Calculated properties

r2SCAN meta-GGA run on mimetite (Pb5(AsO4)3Cl) finished: E above hull = 0.0 meV/atom, atomisation energy per atom = 4.24 eV per atom, density = 7.25 g cm⁻³, E_form (SOC) = -1.392 eV per atom [experiment: density 7.24 g/cm³ (mimetite, apatite type)]